Calculated properties

compound, method, remark, result
P42/mnm MgF2(101)/Im-3m Fe(110), r²SCAN+rVV10, this method missed its lab check, static permittivity of the film along the normal 4.80
4H-SiC–LaScO3 interface, r²SCAN with hybrid band edges, a learned potential made the glass; this method failed a lab check: barrier for electrons, electron barrier 0.03 eV